We ran MN15-L on rhombohedral LaAlO3 and found that its computed bandgap is 4.32 eV. In experiments on LaAlO3 (R-3c), the band gap is 5.6 eV (perovskite).